DFT results

With r2SCAN on r2SCAN+rVV10 geometries, we obtain for intact adsorbed SiH2(NHtBu)2 on α-cristobalite SiO2(101) with 4.9 single silanols per nm² (coverage 0.61 per nm²) an adsorption-induced vacuum level shift ΔE_vac (relative to the surface without adsorbate) of -0.76 eV.